First-principles data

compound  method  remark  result
P4/nmm CuMnAs(100) covered by P63/mmc Zr2InN(0001)  r2SCAN+rVV10  -  work of separation 3.41 J/m^2; closest atomic contact across the interface 2.64 angstrom; junction contact potential 0.283 eV
Fm-3m titanium nitride (100) covered by P-3m1 titanium diselenide (0001)  r2SCAN+rVV10  -  work of separation 1.23 J/m^2; closest atomic contact across the interface 2.72 angstrom; junction contact potential 2.65 eV
P63/mmc molybdenum diselenide (0001) covered by P63/m lanthanum bromide (10-10)  r2SCAN+rVV10  -  work of separation 0.181 J/m^2; closest atomic contact across the interface 3.53 angstrom; interfacial dipole shift -0.0151 eV
Cmcm V2B3(111) covered by Fm-3m aluminum(110)  r2SCAN+rVV10  -  work of separation 2.66 J/m^2; closest atomic contact across the interface 2.11 angstrom; junction contact potential -0.635 eV
Fm-3m strontium oxide (100) covered by F-43m gallium arsenide (100)  r2SCAN+rVV10  -  work of separation 0.866 J/m^2; closest atomic contact across the interface 1.93 angstrom; interfacial dipole shift 3.11 eV
Ia-3 scandium oxide (110) covered by Pa-3 copper disulfide (110)  r2SCAN+rVV10  this method failed a lab check: work of separation  work of separation 0.637 J/m^2
P-3m1 BaMg2Sb2(0001) covered by Fddd RuGa2(001)  r2SCAN+rVV10  -  work of separation 1.57 J/m^2; closest atomic contact across the interface 2.67 angstrom; interfacial dipole shift 1.16 eV
Pnnm iron diselenide (101) covered by I4/mcm rubidium azide (112)  r2SCAN+rVV10  -  work of separation 0.448 J/m^2; closest atomic contact across the interface 1.99 angstrom; interfacial dipole shift -2.04 eV
P3121 tellurium(10-10) covered by P-3m1 CaMg2Bi2(10-11)  r2SCAN+rVV10  -  work of separation 0.444 J/m^2; closest atomic contact across the interface 2.80 angstrom; interfacial dipole shift -0.990 eV
Pn-3m cuprous oxide (110) covered by I4/mmm Rb2CaH4(001)  r2SCAN+rVV10  -  work of separation 1.25 J/m^2; closest atomic contact across the interface 1.47 angstrom; interfacial dipole shift -2.48 eV
P-4m2 AlInAs2(100) [zincblende (110)] covered by I41md niobium phosphide (101)  r2SCAN+rVV10  this method failed a lab check: work of separation  work of separation 1.91 J/m^2
F-43m zinc sulfide (111)A covered by Fm-3m silver(111)  r2SCAN+rVV10  this method failed a lab check: work of separation  work of separation 0.840 J/m^2
P-4m2 AlGaAs2(112) [zincblende (110)] covered by Fm-3m cobalt disilicide (111)  r2SCAN+rVV10  this method failed a lab check: work of separation  work of separation 1.55 J/m^2
P6/mmm LaCu2(0001) covered by Cmcm zirconium disilicide (021), lattice match 2  r2SCAN+rVV10  -  work of separation 3.01 J/m^2; closest atomic contact across the interface 2.23 angstrom; junction contact potential 0.584 eV
Pna21 lithium triborate (210) covered by Pnma lanthanum borate (100)  r2SCAN+rVV10  -  work of separation 1.33 J/m^2; closest atomic contact across the interface 1.46 angstrom; interfacial dipole shift -1.13 eV
P-3m1 Hf2N2S(0001) on P21 Te2O5(100), fit 3  r2SCAN+rVV10  -  work of separation 0.986 J/m^2; closest atomic contact across the interface 1.94 angstrom; interfacial dipole shift -2.20 eV